First-principles data

DFT-r2SCAN run on HgGaSbTe (I2₁2₁2₁, #24), (012) facet finished: γ_surf = 0.30 J/m2
DFT-r2SCAN run on columbite magnesium niobate finished: mass per unit volume = 4.98 g/cm^3, decomposition energy ΔEd (compound minus competing phases) = -57 meV/atom, cohesive energy (E_coh) = 6.51 eV/atom; vs measured: density = 5.04 g/cm³ (columbite)